DFT results

At the DFT (PBEsol) level, AgCu4CoSn2 [Pmm2] (-2% biaxial strain in the (010) plane) shows a volume of 14 Å³/atom.